Crystal & Symmetry & Case & Method & Theoretical lowest direct bandgap [eV] \\
\hline
CsRbPdS2 & Imm2 & (100) surface, 11.0 Å film & HSE06 & 1.299 \\
In2Ga3P2Sb3 & Cm & (010) surface, 4.2 Å film & r2SCAN & 1.863 \\